Calculated properties

Rh$_{4}$Mn$_{3}$Si (I4/mmm, No. 139) | DFT (r2SCAN) | ε$_{2}$^inter(0.5 eV): 39 | ε$_{2}$^inter(0.75 eV): 30 | ε$_{2}$^inter(1 eV): 31 | ε$_{2}$^inter(1.25 eV): 29 | ε$_{2}$^inter(1.5 eV): 27 | ε$_{2}$^inter(2 eV): 19
IrY$_{2}$SrO$_{6}$ (P2$_{1}$/c, No. 14) | DFT (r2SCAN) | K/μ: 2.34 | longitudinal speed of sound: 5.35 km s⁻¹ | speed of sound (transverse waves): 2.79 km s⁻¹ | Debye velocity: 3.12 km s⁻¹ | θ$_{Debye}$: 388 K | theoretical minimum κ$_{L}$: 1.1 W/m-K
C$_{28}$H$_{18}$Cl$_{6}$Cu$_{2}$N$_{2}$O$_{16}$ (P$\bar{1}$, No. 2) | r2SCAN+rVV10 | Bader partial charge averaged over N sites: -1.37 e | Bader partial charge averaged over H sites: 0.40 e | Bader partial charge averaged over Cu sites: 1.26 e | Bader partial charge averaged over C sites: 0.47 e | Bader partial charge averaged over O sites: -1.19 e | Bader partial charge averaged over Cl sites: -0.21 e
ordered SrCuAs$_{0.5}$P$_{0.5}$ (P$\bar{6}$m2, No. 187) | DFT (r2SCAN) | occupation n_3d per Cu atom: 9.8 | DOS-weighted average of E − E$_{F}$ over occupied Cu 3d states: -3.51 eV | occupation n_4s per As atom: 1.7 | DOS-weighted average of E − E$_{F}$ over occupied As 4s states: -11.47 eV | occupation n_4p per As atom: 4.7 | DOS-weighted average of E − E$_{F}$ over occupied As 4p states: -3.28 eV
MnHf$_{2}$ (Fd$\bar{3}$m, No. 227) | DFT (r2SCAN) | magnitude of the Mn spin magnetic moment with spin-orbit coupling: 3.03 μ_B
Sc$_{5}$SbSe$_{4}$ (Immm, No. 71) | DFT (r2SCAN) | plasma energy: 4.59 eV | r.m.s. Fermi speed: 5.53 ×10⁵ m/s | interconnect figure of merit ρλ: 13.6 ×10⁻¹⁶ Ω m² | smallest principal plasma frequency: 3.96 eV | ħω_p (max): 5.16 eV | product of bulk resistivity and mean free path (ρ$_{0λ}$) along the optimal axis: 11.2 ×10⁻¹⁶ Ω m²
ordered BeTe$_{0.5}$Se$_{0.5}$ (I$\bar{4}$2d, No. 122) | r2SCAN shifted to the HSE06 gap | direct optical absorption onset E$_{onset}$ at 1 μm⁻¹: 4.14 eV | calculated blueshift of the absorption onset from the bandgap: 1.19 eV | direct optical absorption onset E$_{onset}$ at 10 μm⁻¹: 4.83 eV | direct contribution to the absorption coefficient at 589 nm: 0.00 per μm | ideal solar cell efficiency η (thickness L = 0.5 μm, direct absorption): 0.0 %
VK$_{2}$S$_{2}$F (P$\bar{3}$m1, No. 164) | DFT (r2SCAN) | electric field gradient V$_{zz}$ at V: -7.17 ×10²¹ V/m² | quadrupole asymmetry parameter for vanadium: 0.31 | V quadrupolar coupling constant C$_{Q}$ (absolute value): 9.02 MHz | highest ν$_{NQR}$(V): 1.91 MHz | electric field gradient V$_{zz}$ at F: -0.20 ×10²¹ V/m² | quadrupole asymmetry parameter for fluorine: 0.57